DFT results

PBEsol+D3 predicts that tetragonal ordered Mg0.5Zn0.5O (I4_1/amd, #141) (+1% uniaxial strain parallel to [100]) has an energy difference ΔE with respect to the unstrained lattice of 1.457 meV atom⁻¹ and a stress along the uniaxial loading direction (positive for tension) of 2.492 GPa. MACE-MPA-0+D3(BJ) (machine-learned potential) predicts that tetragonal LaYAl2O6 (P4/mmm, #123) ([110]–[001] shear strain: +1.5%) has an energy difference ΔE with respect to the unstrained lattice of 1.026 meV atom⁻¹ and a τ_shear of 2.113 GPa. DFT-PBE gives tetragonal BaPbAl4Te8 (P422, #89) (under biaxial strain of +3% in the (001) plane) an energy difference ΔE with respect to the unstrained lattice of 7.992 meV atom⁻¹ and an avg. in-plane stress (+ = tension) of 1.176 GPa. PET-OMat-S (machine-learned potential) predicts that Cr2FeRuN (P4/mmm) (-1% biaxial strain in the (110) plane) has an energy difference ΔE with respect to the unstrained lattice of 3.064 meV atom⁻¹ and an avg. in-plane stress (+ = tension) of -4.675 GPa. DFT-PBE gives a two-dimensional (2D) nanosheet of AlGa5Se6 (under an in-plane biaxial strain of -1.5%) an energy difference ΔE with respect to the unstrained lattice of 4.460 meV atom⁻¹ and a mean in-plane stress (σ_xx + σ_yy)/2 (negative in compression) of -1.400 N/m. PET-OMat-S+D3(BJ) (machine-learned potential) gives orthorhombic ordered Ge0.5Si0.5O2 (Cmmm, #65) (+1% uniaxial strain parallel to [100]) an energy difference ΔE with respect to the unstrained lattice of 1.251 meV atom⁻¹ and a stress along the uniaxial loading direction (positive for tension) of 4.507 GPa. DFT-PBEsol gives a two-dimensional (2D) nanosheet of HfNbSeSTe2 (uniaxial ΔL/L_0 = +2.4% along the in-plane direction orthogonal to a shortest lattice vector) an energy difference ΔE with respect to the unstrained lattice of 3.732 meV atom⁻¹ and an in-plane uniaxial stress (+ tensile, − compressive) of 1.277 N/m. PBEsol+SOC predicts that a two-dimensional (2D) nanosheet of platinum(IV) selenide (PtSe2) (under an in-plane biaxial strain of +0.75%) has an energy difference ΔE with respect to the unstrained lattice of 1.234 meV atom⁻¹ and a mean in-plane stress (σ_xx + σ_yy)/2 (negative in compression) of 0.731 N/m.